Computed values

With harmonic transition-state theory on r²SCAN+rVV10//rev-vdW-DF2, we obtain for the reaction CH3CNHCH3* → CH3CNHCH2* + H* on Ru(10-15) (remark: the same calculation in rev-vdW-DF2 missed its lab check on barriers) a log10 of the forward rate constant in s⁻¹ (200 °C) of 7.6, a log10 of the forward rate constant in s⁻¹ (300 °C) of 8.4, a log10 of the forward rate constant in s⁻¹ (400 °C) of 9.0 and a log10 of the backward rate constant in s⁻¹ (300 °C, per site at unit coverages) of 4.5.
With harmonic transition-state theory on rev-vdW-DF2, we obtain for the reaction CH2C(O)CHC* + O* → CHC(O)CHC* + OH* on Mo(110) (remark: this method missed its lab check on barriers) a log10 of the forward rate constant in s⁻¹ (200 °C, per site at unit coverages) of -2.9, a log10 of the forward rate constant in s⁻¹ (300 °C, per site at unit coverages) of -0.2, a log10 of the forward rate constant in s⁻¹ (400 °C, per site at unit coverages) of 1.8 and a log10 of the backward rate constant in s⁻¹ (300 °C, per site at unit coverages) of 9.5.